{"formula": "trigonal Mg₃RhPt₂(10-10) surface", "sg": "P-3m1", "case": "7.6 Å film", "xc": "PBEsol", "DOS near EF (about ±0.2 eV) [states/eV per atom]": 0.467}
{"formula": "orthorhombic Co₃NiCu₃(010) surface", "sg": "Imm2", "case": "7.0 Å film", "xc": "r2SCAN", "DOS near EF (about ±0.2 eV) [states/eV per atom]": 0.681, "near-EF spin polarization [%]": -56.11, "largest local magnetic moment (spin contribution) [μB]": 2.100}
{"formula": "tetragonal Ta₃WMn₂", "sg": "P4/mmm", "xc": "r2SCAN+rVV10", "DOS near EF (about ±0.2 eV) [states/eV per atom]": 0.544}
{"formula": "hexagonal Pd₆SnSb₂", "sg": "P-62m", "xc": "r2SCAN+SOC", "DOS near EF (about ±0.2 eV) [states/eV per atom]": 0.363}
{"formula": "monoclinic La₅Ga₂(001) surface", "sg": "C2/c", "case": "8.7 Å film", "xc": "PBEsol", "remark": "doubtful: the cells may differ in a second way, such as a distortion that only some of them made, so their differences needn't come from the stated change", "DOS near EF (about ±0.2 eV) [states/eV per atom]": 1.272}
{"formula": "orthorhombic MgYAl₄(100) surface", "sg": "Immm", "case": "4.5 Å film", "xc": "MS-B86bl", "DOS near EF (about ±0.2 eV) [states/eV per atom]": 0.608}
{"formula": "orthorhombic Hf₆MnZn₅(001) surface", "sg": "Immm", "case": "20.5 Å film", "xc": "vdW-DF-cx", "DOS near EF (about ±0.2 eV) [states/eV per atom]": 0.650}
{"formula": "monoclinic PdSnSe₄", "sg": "P2/m", "xc": "rVV10", "DOS near EF (about ±0.2 eV) [states/eV per atom]": 0.262, "G_Hill [GPa]": 21.88, "Hill Young's modulus EH [GPa]": 57.33, "Hill-averaged Poisson ratio": 0.310}